orthorhombic NbHf₂TiO₈ (Cmm2, orthorhombic) / TPSS / density of states within about 0.4 eV of the Fermi level 0.323 states/eV per atom / spin polarisation near the Fermi level 64.71 % / largest spin moment on one atom 0.552 μB
W2Mo2Te5SSe2 (Cm), +2.4% biaxial strain in the (100) plane, other dimensions held / r2SCAN+rVV10 / electron effective mass 0.75 electron masses